Computed values

LaAgTi2O6 [P4/mmm, No. 123] (+2.4% (001) biaxial strain) was studied in PBE, where its unit-cell parameter a equals 3.985 Å, its c-axis length equals 7.755 Å, its ρ equals 5.912 g cm⁻³, its average nearest-neighbor distance equals 2.116 Å, its shortest center-to-vertex distance in the Ag coordination polyhedron equals 2.818 Å and its longest Ag–X distance (X = first-shell neighbor) equals 2.898 Å.
Within PBEsol, monoclinic ZrO2 [P21/c] (-0.8% biaxial strain in the (010) plane) (remark: doubtful) is found to have an electron band mass of 1.27 mₑ.
Within r²SCAN, TiPtSi [Pnma, No. 62] (+2.4% (100) biaxial strain) is found to have a longest Ti–X distance (X = first-shell neighbor) of 3.306 Å and a relative change in the (100) interplanar spacing of -2.065 %.
Within MS2, Hg3S2Se [P-3m1, No. 164] (remark: doubtful: it includes the strain energy of another functional's geometry) is found to have a formation enthalpy of 0.01 eV per atom.